Q: What does hybrid DFT (HSE06) give for a F atom occupying an O lattice site complexed with a Si atom occupying a La lattice site in hexagonal La2O3 in #164 (charge +1, spin 1/2, on the O site with 6 La at a mean 2.73 Å, about C1 symmetry, nucleus: La with 7 O at 2.34 to 2.79 Å, 3.85 Å from the atom with the most spin) (remark: hardly checked against measurements for such a metal; this charge is never the stable one; the cell is far too small for this state; the orbital term is left out, and may be large; the isotropic part lacks core polarization)?
A: The isotropic ¹³⁹La hyperfine coupling a is 24.0 MHz and the axial ¹³⁹La hyperfine coupling b (A∥ = a + 2b) is -0.38 MHz.

Task: estimate the r2SCAN on HSE06 geometries result for La on Hf's site next to Si on Hf's site in HfO2 in Pca21 (charge 0, spin 1/2, about C1 symmetry, nucleus: La with 8 O at 2.32 to 2.90 Å, part of the defect, 4.54 Å from the atom with the most spin) (remark: a lower, rearranged state exists; the electron may be partly the host's own; the isotropic part lacks core polarization).
Answer: isotropic ¹³⁹La hyperfine coupling a 37.1 MHz and axial ¹³⁹La hyperfine coupling b (A∥ = a + 2b) 10.2 MHz